{"formula": "Ba3As2P4O16", "sg": "C2/c, No. 15", "xc": "r2SCAN", "energy separation between the two highest valence bands [eV]": 0.00}
{"formula": "BaCa2Ti2H14", "sg": "I4/mmm", "xc": "r2SCAN", "energy separation between the two highest valence bands [eV]": 0.74}
{"formula": "CuLaSe2", "sg": "P21/c, No. 14", "xc": "r2SCAN+rVV10", "energy separation between the two highest valence bands [eV]": 0.08}
{"formula": "AgLiS4O14", "sg": "P-1, No. 2", "xc": "r2SCAN", "energy separation between the two highest valence bands [eV]": 0.00}
{"formula": "C7H5BrN2", "sg": "P21/c, No. 14", "xc": "r2SCAN+rVV10", "energy separation between the two highest valence bands [eV]": 0.00}
{"formula": "Rb3P6N11", "sg": "P4132, No. 213", "xc": "r2SCAN", "energy separation between the two highest valence bands [eV]": 0.17}
{"formula": "CsUO3Cl", "sg": "P21/m", "xc": "r2SCAN", "energy separation between the two highest valence bands [eV]": 0.32}
{"formula": "CuGaZrS3", "sg": "Cmcm", "xc": "r2SCAN", "energy separation between the two highest valence bands [eV]": 0.25}
{"formula": "Ga2Se5", "sg": "I4/m, No. 87", "xc": "r2SCAN+rVV10", "energy separation between the two highest valence bands [eV]": 0.16}
{"formula": "Sm2NdTl3S6", "sg": "C2/m, No. 12", "xc": "r2SCAN+rVV10", "energy separation between the two highest valence bands [eV]": 1.07}
{"formula": "C8H3BrS3", "sg": "P21/c, No. 14", "xc": "r2SCAN+rVV10", "energy separation between the two highest valence bands [eV]": 0.00}
{"formula": "HgCa2SrF8", "sg": "Pmmm, No. 47", "xc": "r2SCAN", "energy separation between the two highest valence bands [eV]": 0.02}
{"formula": "Cs3Bi(AsO4)2", "sg": "P-3m1", "xc": "r2SCAN", "energy separation between the two highest valence bands [eV]": 0.34}
{"formula": "C6H9ClN4O5", "sg": "P-1", "xc": "r2SCAN+rVV10", "energy separation between the two highest valence bands [eV]": 0.66}
{"formula": "rubidium ditungstate", "sg": "Pbam, No. 55", "xc": "r2SCAN", "energy separation between the two highest valence bands [eV]": 0.00}
{"formula": "Y12SnSi4S28", "sg": "P1", "xc": "r2SCAN", "energy separation between the two highest valence bands [eV]": 0.01}
{"formula": "ScYSe3", "sg": "C2, No. 5", "xc": "r2SCAN+rVV10", "energy separation between the two highest valence bands [eV]": 0.10}
{"formula": "SrAl2B28", "sg": "P1", "xc": "r2SCAN", "energy separation between the two highest valence bands [eV]": 0.07}
{"formula": "Tl3Y3SnS8", "sg": "R-3m", "xc": "r2SCAN+rVV10", "energy separation between the two highest valence bands [eV]": 0.67}
{"formula": "PaIBr6", "sg": "C2/m", "xc": "r2SCAN+rVV10", "energy separation between the two highest valence bands [eV]": 0.02}
{"formula": "Ca2SiO4", "sg": "P21/m", "xc": "r2SCAN", "energy separation between the two highest valence bands [eV]": 0.29}
{"formula": "ZnSnO3", "sg": "R-3c", "xc": "r2SCAN", "energy separation between the two highest valence bands [eV]": 0.00}
{"formula": "YLi4SbO6", "sg": "C2, No. 5", "xc": "r2SCAN", "energy separation between the two highest valence bands [eV]": 0.12}
{"formula": "NaLiCdTe2", "sg": "P3m1", "xc": "r2SCAN+rVV10", "energy separation between the two highest valence bands [eV]": 0.00}
{"formula": "HgMg2Cs3Cl9", "sg": "P-3m1, No. 164", "xc": "r2SCAN+rVV10", "energy separation between the two highest valence bands [eV]": 0.00}
{"formula": "WF6", "sg": "Pnma", "xc": "r2SCAN+rVV10", "energy separation between the two highest valence bands [eV]": 0.00}
{"formula": "Au2Rb4AsP", "sg": "Amm2, No. 38", "xc": "r2SCAN+rVV10", "energy separation between the two highest valence bands [eV]": 0.72}
{"formula": "ThTm3Rb3Te8", "sg": "R-3m, No. 166", "xc": "r2SCAN+rVV10", "energy separation between the two highest valence bands [eV]": 0.00}
{"formula": "AuNa3H4", "sg": "Pmn21, No. 31", "xc": "r2SCAN", "energy separation between the two highest valence bands [eV]": 0.30}
{"formula": "MgKAsSe3", "sg": "P21/m, No. 11", "xc": "r2SCAN+rVV10", "energy separation between the two highest valence bands [eV]": 0.19}
{"formula": "C3H7NO5", "sg": "P21/c, No. 14", "xc": "r2SCAN+rVV10", "energy separation between the two highest valence bands [eV]": 0.00}
{"formula": "HfAgTlS3", "sg": "P21/m, No. 11", "xc": "r2SCAN", "energy separation between the two highest valence bands [eV]": 0.17}